Simulation summary

bimolecular gas-phase exchange Sn(CH$_{3}$)$_{4}$ + Zn(C$_{2}$H$_{5}$)$_{2}$ → Sn(C$_{2}$H$_{5}$)(CH$_{3}$)$_{3}$ + Zn(C$_{2}$H$_{5}$)(CH$_{3}$) by transition-state theory with Eckart tunneling on ωB97M-V//ωB97X-D3(BJ) (remark: not checked against measurements) → decadic logarithm of the fraction of reactive collisions in the infinite-pressure limit at 100 °C -24.6, decadic logarithm of the fraction of reactive collisions in the infinite-pressure limit at 200 °C -20.7, decadic logarithm of the fraction of reactive collisions in the infinite-pressure limit at 300 °C -18.1, decadic logarithm of the fraction of reactive collisions in the infinite-pressure limit at 400 °C -16.3
gas-phase ligand exchange Ti(N(CH3)2)3Cp + Zn(C2H5)2 → Ti(N(CH3)2)2(C2H5)Cp + Zn(N(CH3)2)(C2H5) by transition-state theory with Eckart tunneling on ωB97M-V//ωB97X-D3(BJ) (remark: not checked against measurements; part of the path wasn't followed, so the barrier may be higher) → decadic logarithm of the fraction of reactive collisions in the infinite-pressure limit at 100 °C -18.7, decadic logarithm of the fraction of reactive collisions in the infinite-pressure limit at 200 °C -16.5, decadic logarithm of the fraction of reactive collisions in the infinite-pressure limit at 300 °C -15.0, decadic logarithm of the fraction of reactive collisions in the infinite-pressure limit at 400 °C -13.9
gas-phase abstraction Ru(CH2CHCH2)2(cod) + CH3 → Ru(cyclo[CH2CH2CHCHCH2CHCHCH])(CH2CHCH2)2 + CH4, cod: 1,5-cyclooctadiene by transition-state theory with Eckart tunneling on ωB97M-V//ωB97X-D3(BJ) (remark: not checked against measurements) → decadic logarithm of the fraction of reactive collisions in the infinite-pressure limit at 100 °C -8.2, decadic logarithm of the fraction of reactive collisions in the infinite-pressure limit at 200 °C -7.4, decadic logarithm of the fraction of reactive collisions in the infinite-pressure limit at 300 °C -6.8, decadic logarithm of the fraction of reactive collisions in the infinite-pressure limit at 400 °C -6.4
gas-phase protolysis ScCp2Cl + N2H4 → Sc(NH2NH)CpCl + CpH by transition-state theory with Eckart tunneling on ωB97M-V//ωB97X-D3(BJ) (remark: this method missed its lab check on rates) → decadic logarithm of the fraction of reactive collisions in the infinite-pressure limit at 100 °C -13.5, decadic logarithm of the fraction of reactive collisions in the infinite-pressure limit at 200 °C -11.9, decadic logarithm of the fraction of reactive collisions in the infinite-pressure limit at 300 °C -10.8, decadic logarithm of the fraction of reactive collisions in the infinite-pressure limit at 400 °C -10.0
homogeneous gas reaction SiH$_{2}$I$_{2}$ + SiCl$_{3}$ → SiH$_{2}$I + SiCl$_{3}$I (abstraction route) by transition-state theory with Eckart tunneling on ωB97M-V//ωB97X-D3(BJ) → decadic logarithm of the fraction of reactive collisions in the infinite-pressure limit at 100 °C -7.1, decadic logarithm of the fraction of reactive collisions in the infinite-pressure limit at 200 °C -6.6, decadic logarithm of the fraction of reactive collisions in the infinite-pressure limit at 300 °C -6.3, decadic logarithm of the fraction of reactive collisions in the infinite-pressure limit at 400 °C -6.1
gas-phase protolysis Ta((CH3)3CN)(N(CH3)2)3 + N2H4 → Ta((CH3)3CN)(N(CH3)2)2(NH2NH) + HN(CH3)2 by transition-state theory with Eckart tunneling on ωB97M-V//ωB97X-D3(BJ) (remark: this method missed its lab check on rates) → decadic logarithm of the fraction of reactive collisions in the infinite-pressure limit at 100 °C -7.1, decadic logarithm of the fraction of reactive collisions in the infinite-pressure limit at 200 °C -6.9, decadic logarithm of the fraction of reactive collisions in the infinite-pressure limit at 300 °C -6.8, decadic logarithm of the fraction of reactive collisions in the infinite-pressure limit at 400 °C -6.6
gas-phase reaction HfCl4 + Si(OH)3(Si(OH)3) → Hf(Si(OH)3)Cl3 + SiCl(OH)3, second reactant: a molecular model of an oxygen vacancy, which is an Si-Si bond; surface modeled: silica by transition-state theory with Eckart tunneling on ωB97M-V//ωB97X-D3(BJ) (remark: not checked against measurements; the pair has a much lower bound form, so the molecule may stay on the site instead; another of the model's groups binds in the highest saddle, which may lie too low; a lower saddle may exist; the pair may be trapped as a complex) → decadic logarithm of the fraction of reactive collisions in the infinite-pressure limit at 100 °C -13.3, decadic logarithm of the fraction of reactive collisions in the infinite-pressure limit at 200 °C -11.9, decadic logarithm of the fraction of reactive collisions in the infinite-pressure limit at 300 °C -11.0, decadic logarithm of the fraction of reactive collisions in the infinite-pressure limit at 400 °C -10.3
gas-phase abstraction Ti(CH3)2Cp2 + Cl → Ti(CH2)(CH3)Cp2 + HCl by transition-state theory with Eckart tunneling on ωB97M-V//ωB97X-D3(BJ) (remark: not checked against measurements; in ωB97M-V at 300 °C it's limited by collisions, so only an upper bound; overstated, as the saddle lies below the reactants) → decadic logarithm of the fraction of reactive collisions in the infinite-pressure limit at 100 °C 0.0, decadic logarithm of the fraction of reactive collisions in the infinite-pressure limit at 200 °C 0.0, decadic logarithm of the fraction of reactive collisions in the infinite-pressure limit at 300 °C 0.0, decadic logarithm of the fraction of reactive collisions in the infinite-pressure limit at 400 °C 0.0
gas-phase ligand exchange NiCp(NO) + AlH3 → NiH(NO) + AlH2Cp by transition-state theory with Eckart tunneling on ωB97M-V//ωB97X-D3(BJ) (remark: not checked against measurements; in ωB97M-V at 300 °C it's limited by the products' separation, so only an upper bound; spin-contaminated; overstated, as the saddle lies below the reactants) → decadic logarithm of the fraction of reactive collisions in the infinite-pressure limit at 100 °C -13.9, decadic logarithm of the fraction of reactive collisions in the infinite-pressure limit at 200 °C -10.3, decadic logarithm of the fraction of reactive collisions in the infinite-pressure limit at 300 °C -8.0, decadic logarithm of the fraction of reactive collisions in the infinite-pressure limit at 400 °C -6.4
gas-phase proton-transfer reaction SiCl$_{3}$I + HI → SiCl$_{2}$I$_{2}$ + HCl by transition-state theory with Eckart tunneling on ωB97M-V//ωB97X-D3(BJ) (remark: this method missed its lab check on rates) → decadic logarithm of the fraction of reactive collisions in the infinite-pressure limit at 100 °C -29.2, decadic logarithm of the fraction of reactive collisions in the infinite-pressure limit at 200 °C -23.9, decadic logarithm of the fraction of reactive collisions in the infinite-pressure limit at 300 °C -20.3, decadic logarithm of the fraction of reactive collisions in the infinite-pressure limit at 400 °C -17.8
gas-phase proton-transfer reaction BCl$_{2}$OCH$_{3}$ + CH$_{3}$OH → BCl(OCH$_{3}$)$_{2}$ + HCl by transition-state theory with Eckart tunneling on ωB97M-V//ωB97X-D3(BJ) (remark: this method missed its lab check on rates) → decadic logarithm of the fraction of reactive collisions in the infinite-pressure limit at 100 °C -8.5, decadic logarithm of the fraction of reactive collisions in the infinite-pressure limit at 200 °C -7.9, decadic logarithm of the fraction of reactive collisions in the infinite-pressure limit at 300 °C -7.5, decadic logarithm of the fraction of reactive collisions in the infinite-pressure limit at 400 °C -7.2
gas-phase abstraction Al(CH3CH(CH3)O)(CH3)2 + Cl → Al(CH3CH(CH3)O)(CH2)(CH3) + HCl by transition-state theory with Eckart tunneling on ωB97M-V//ωB97X-D3(BJ) (remark: overstated, as the saddle lies below the reactants; the pair may be trapped as a complex) → decadic logarithm of the fraction of reactive collisions in the infinite-pressure limit at 100 °C -0.1, decadic logarithm of the fraction of reactive collisions in the infinite-pressure limit at 200 °C -0.5, decadic logarithm of the fraction of reactive collisions in the infinite-pressure limit at 300 °C -0.9, decadic logarithm of the fraction of reactive collisions in the infinite-pressure limit at 400 °C -1.2
homogeneous gas reaction In(CH$_{3}$)$_{3}$ + CF$_{3}$ → In(CH$_{2}$)(CH$_{3}$)$_{2}$ + CHF$_{3}$ (abstraction route) by transition-state theory with Eckart tunneling on ωB97M-V//ωB97X-D3(BJ) → decadic logarithm of the fraction of reactive collisions in the infinite-pressure limit at 100 °C -8.6, decadic logarithm of the fraction of reactive collisions in the infinite-pressure limit at 200 °C -8.0, decadic logarithm of the fraction of reactive collisions in the infinite-pressure limit at 300 °C -7.6, decadic logarithm of the fraction of reactive collisions in the infinite-pressure limit at 400 °C -7.3
homogeneous gas reaction W(CH$_{3}$)$_{6}$ + CH$_{3}$ → W(CH$_{2}$)(CH$_{3}$)$_{5}$ + CH$_{4}$ (abstraction route) by transition-state theory with Eckart tunneling on ωB97M-V//ωB97X-D3(BJ) (remark: not checked against measurements) → decadic logarithm of the fraction of reactive collisions in the infinite-pressure limit at 100 °C -8.1, decadic logarithm of the fraction of reactive collisions in the infinite-pressure limit at 200 °C -7.3, decadic logarithm of the fraction of reactive collisions in the infinite-pressure limit at 300 °C -6.7, decadic logarithm of the fraction of reactive collisions in the infinite-pressure limit at 400 °C -6.3
gas-phase ligand exchange between Rh(hfac)(CO)$_{2}$ and Al(CH$_{3}$)$_{2}$Cl yielding RhCl(CO)$_{2}$ and Al(hfac)(CH$_{3}$)$_{2}$, hfac: hexafluoroacetylacetonate by transition-state theory with Eckart tunneling on ωB97M-V//ωB97X-D3(BJ) (remark: not checked against measurements; overstated, as the saddle lies below the reactants) → decadic logarithm of the fraction of reactive collisions in the infinite-pressure limit at 100 °C -0.4, decadic logarithm of the fraction of reactive collisions in the infinite-pressure limit at 200 °C -1.3, decadic logarithm of the fraction of reactive collisions in the infinite-pressure limit at 300 °C -2.2, decadic logarithm of the fraction of reactive collisions in the infinite-pressure limit at 400 °C -2.8
the gas-phase protolysis Pt(CH3O)Cl(CO)2 + CH3OH → Pt(CH3O)2(CO)2 + HCl by transition-state theory with Eckart tunneling on ωB97M-V//ωB97X-D3(BJ) (remark: this method missed its lab check on rates; a lower saddle may exist) → decadic logarithm of the fraction of reactive collisions in the infinite-pressure limit at 100 °C -13.3, decadic logarithm of the fraction of reactive collisions in the infinite-pressure limit at 200 °C -11.5, decadic logarithm of the fraction of reactive collisions in the infinite-pressure limit at 300 °C -10.4, decadic logarithm of the fraction of reactive collisions in the infinite-pressure limit at 400 °C -9.7